DFT results

[r²SCAN] indium zinc oxide (amorphous, 2 In per 1 Zn), In atom (bonded to 5 O; to 6 O without the defect; 2.56 Å from the defect) at an O vacancy (charge 0; the missing O was bonded to 4 In; nearest metals In at 2.0 Å, In at 2.0 Å, In at 2.5 Å, In at 2.6 Å and In at 3.3 Å) (remark: not checked against measurements; a learned potential made the glass; it may ionize in a larger cell; includes a lasting rearrangement of the glass; with the core hole its sign may differ): initial-state In 1s binding-energy shift (relative to its element's mean in the defect-free film) = -0.07 eV, initial-state In 1s binding-energy shift (relative to the same atom without the defect) = 0.37 eV